Compound, Case, Functional, Remark, Result
the gas-phase protolysis Mo(N(CH3)2)4 + CH3CH(CH3)OH → Mo(CH3CH(CH3)O)(N(CH3)2)3 + HN(CH3)2, -, transition-state theory with Eckart tunneling on ωB97M-V//ωB97X-D3(BJ), this method missed its lab check on rates, "log₁₀ reaction probability per collision (100 °C, high-pressure limit) -8.0; log₁₀ reaction probability per collision (200 °C, high-pressure limit) -7.7; log₁₀ reaction probability per collision (300 °C, high-pressure limit) -7.5; log₁₀ reaction probability per collision (400 °C, high-pressure limit) -7.3"
gas-phase ligand exchange Pt(acac)2 + SiH(CH3)3 → PtH(acac) + Si(CH3)3(OC(CH3)(CHC(CH3)(O))), acac: acetylacetonate, transition-state theory with Eckart tunneling on ωB97M-V//ωB97X-D3(BJ), not checked against measurements, "log₁₀ reaction probability per collision (100 °C, high-pressure limit) -18.4; log₁₀ reaction probability per collision (200 °C, high-pressure limit) -15.5; log₁₀ reaction probability per collision (300 °C, high-pressure limit) -13.6; log₁₀ reaction probability per collision (400 °C, high-pressure limit) -12.3"
protonolysis reaction Mo(CH2CHCH2)4(g) + HI(g) → Mo(CH2CHCH2)3I(g) + CH3CHCH2(g), -, transition-state theory with Eckart tunneling on ωB97M-V//ωB97X-D3(BJ), this method missed its lab check on rates, "log₁₀ reaction probability per collision (100 °C, high-pressure limit) -12.4; log₁₀ reaction probability per collision (200 °C, high-pressure limit) -10.6; log₁₀ reaction probability per collision (300 °C, high-pressure limit) -9.3; log₁₀ reaction probability per collision (400 °C, high-pressure limit) -8.5"
ligand redistribution RuHF4(g) + BH3(g) → RuH2F3(g) + BH2F(g), -, transition-state theory with Eckart tunneling on ωB97M-V//ωB97X-D3(BJ) (ωB97X-V for some structures), "not checked against measurements; in ωB97M-V at 300 °C it's limited by collisions, so only an upper bound; a lower saddle may exist; needs a change of spin, so may be far slower; overstated, as the saddle lies below the reactants; a path in another spin may be far faster", "log10 of the reaction probability per collision at 100 °C, quartet path, high-pressure limit 0.0; log10 of the reaction probability per collision at 200 °C, quartet path, high-pressure limit 0.0; log10 of the reaction probability per collision at 300 °C, quartet path, high-pressure limit -0.2; log10 of the reaction probability per collision at 400 °C, quartet path, high-pressure limit -0.4"
ligand redistribution MoOF4(g) + SiCl4(g) → MoOClF3(g) + SiCl3F(g), -, transition-state theory with Eckart tunneling on ωB97M-V//ωB97X-D3(BJ), "not checked against measurements; part of the path wasn't followed, so the barrier may be higher", "log₁₀ reaction probability per collision (100 °C, high-pressure limit) -15.4; log₁₀ reaction probability per collision (200 °C, high-pressure limit) -13.3; log₁₀ reaction probability per collision (300 °C, high-pressure limit) -11.9; log₁₀ reaction probability per collision (400 °C, high-pressure limit) -10.9"
the gas-phase ligand exchange SiH(N(CH3)2)3 + BH3 → SiH2(N(CH3)2)2 + BH2N(CH3)2, -, transition-state theory with Eckart tunneling on ωB97M-V//ωB97X-D3(BJ), "not checked against measurements; overstated, as the saddle lies below the reactants", "log₁₀ reaction probability per collision (100 °C, high-pressure limit) -0.4; log₁₀ reaction probability per collision (200 °C, high-pressure limit) -1.2; log₁₀ reaction probability per collision (300 °C, high-pressure limit) -1.8; log₁₀ reaction probability per collision (400 °C, high-pressure limit) -2.3"
protonolysis reaction Rh(CH2CHCH2)(CO)2(g) + CH3CH2OH(g) → Rh(CH3CH2O)(CO)2(g) + CH3CHCH2(g), -, transition-state theory with Eckart tunneling on ωB97M-V//ωB97X-D3(BJ), this method missed its lab check on rates, "log₁₀ reaction probability per collision (100 °C, high-pressure limit) -14.4; log₁₀ reaction probability per collision (200 °C, high-pressure limit) -12.6; log₁₀ reaction probability per collision (300 °C, high-pressure limit) -11.5; log₁₀ reaction probability per collision (400 °C, high-pressure limit) -10.6"
"gas-phase oxidative addition of CH3OH to the iridium complex Ir(hfac)(CO)2, yielding IrH(CH3O)(hfac)(CO)2", hfac: hexafluoroacetylacetonate, transition-state theory with Eckart tunneling on ωB97M-V//ωB97X-D3(BJ), this method missed its lab check on rates; may be far slower at low pressure, "log₁₀ reaction probability per collision (100 °C, high-pressure limit) -26.2; log₁₀ reaction probability per collision (200 °C, high-pressure limit) -21.9; log₁₀ reaction probability per collision (300 °C, high-pressure limit) -19.0; log₁₀ reaction probability per collision (400 °C, high-pressure limit) -16.9"
gas-phase protolysis Ni(dmap)2 + CH3OH → Ni(CH3O)(dmap) + Hdmap, "Hdmap: 1-dimethylamino-2-propanol, dmap: 1-dimethylamino-2-propoxide", transition-state theory with Eckart tunneling on ωB97M-V//ωB97X-D3(BJ) (ωB97X-V for some structures), "this method missed its lab check on rates; in ωB97M-V at 300 °C it's limited by the products' separation, so only an upper bound; needs a change of spin, so may be far slower; another path, which needs no crossing of spins, may set the rate; overstated, as the saddle lies below the reactants", log10 of the per-collision reaction probability at 100 °C for the triplet pathway in the high-pressure limit -8.7; log10 of the per-collision reaction probability at 200 °C for the triplet pathway in the high-pressure limit -6.1; log10 of the per-collision reaction probability at 300 °C for the triplet pathway in the high-pressure limit -4.5; log10 of the per-collision reaction probability at 400 °C for the triplet pathway in the high-pressure limit -3.3
gas-phase abstraction Ti(CH3CH(CH3)O)4 + H → Ti(CH3CH(CH3)O)3(CH3C(CH3)O) + H2, -, transition-state theory with Eckart tunneling on ωB97M-V//ωB97X-D3(BJ), not checked against measurements, "log₁₀ reaction probability per collision (100 °C, high-pressure limit) -3.7; log₁₀ reaction probability per collision (200 °C, high-pressure limit) -3.4; log₁₀ reaction probability per collision (300 °C, high-pressure limit) -3.1; log₁₀ reaction probability per collision (400 °C, high-pressure limit) -3.0"
insertion reaction SiHCl3 + SiHCl → SiH2ClSiCl3 in the gas phase, -, transition-state theory with Eckart tunneling on ωB97M-V//ωB97X-D3(BJ), this method missed its lab check on rates; may be far slower at low pressure, "log₁₀ reaction probability per collision (100 °C, high-pressure limit) -7.6; log₁₀ reaction probability per collision (200 °C, high-pressure limit) -7.1; log₁₀ reaction probability per collision (300 °C, high-pressure limit) -6.7; log₁₀ reaction probability per collision (400 °C, high-pressure limit) -6.5"
gas-phase reaction Hf(MeCp)2(CH3)2 + Si(O)(OSiH3)2 → Hf(OSi(OSiH3)2(cyclo[C(CH3)CHCHCHCH]))(MeCp)(CH3)2, "second reactant: a molecular model of a silanone, which is an Si=O; surface modeled: silica", transition-state theory with Eckart tunneling on ωB97M-V//ωB97X-D3(BJ), not checked against measurements; a lower saddle may exist, "log₁₀ reaction probability per collision (100 °C, high-pressure limit) -11.1; log₁₀ reaction probability per collision (200 °C, high-pressure limit) -10.5; log₁₀ reaction probability per collision (300 °C, high-pressure limit) -10.1; log₁₀ reaction probability per collision (400 °C, high-pressure limit) -9.8"
the gas-phase oxidative addition Pt(CH3)2(CO)2 + SiH2Cl2 → Pt(SiH2Cl)(CH3)2Cl(CO)2, -, transition-state theory with Eckart tunneling on ωB97M-V//ωB97X-D3(BJ), "this method missed its lab check on rates; part of the path wasn't followed, so the barrier may be higher; may be far slower at low pressure", "log₁₀ reaction probability per collision (100 °C, high-pressure limit) -29.1; log₁₀ reaction probability per collision (200 °C, high-pressure limit) -24.2; log₁₀ reaction probability per collision (300 °C, high-pressure limit) -21.0; log₁₀ reaction probability per collision (400 °C, high-pressure limit) -18.7"